bare Pt(111) surface, one impact of a neutral 6.8 eV Xe atom, target at 0 K, bombarded at 30° to the normal, line of incidence 1.18 and 1.58 Å from two Pt atoms in the top surface plane, when the incident particle experiences the largest force
functional: RPBE on r2SCAN geometries
remark: not checked against measurements; one trajectory, not a mean
potential energy (relative to the slab at rest and the projectile far away): 4.34 eV

Si(100)-(2×1), with one F on each dimer atom, one impact of a neutral 25 eV H atom, incident along the normal, on a line that passes 1.31 Å from Si 2.5 Å below the top and 0.63 Å from Si 3.9 Å below the top, slab at 0 K, at the moment of the greatest force on the projectile
functional: r2SCAN meta-GGA
remark: not checked against measurements; one trajectory, not a mean
potential energy (relative to the slab at rest and the projectile far away): 18.48 eV

bare W(100) surface, one impact of a neutral 8 eV He atom, incident along the normal, on a line that passes 1.36 Å from W at the top and 1.23 Å from W 1.5 Å below the top, slab at 0 K, at the moment of the greatest force on the projectile
functional: RPBE on r2SCAN geometries
remark: not checked against measurements; one trajectory, not a mean
potential energy (relative to the slab at rest and the projectile far away): 6.83 eV